DFT results

compound  symmetry  system  functional  theoretical max. energy gap near E_F [eV]  theoretical E_LUMO − E_HOMO [eV]
rhombohedral ordered Cd₀.₄Zn₀.₆S₀.₆Te₀.₄  R3m  V_Te⁰ (site 2 of 2), 30 atoms/cell  PBEsol  0.716  0.716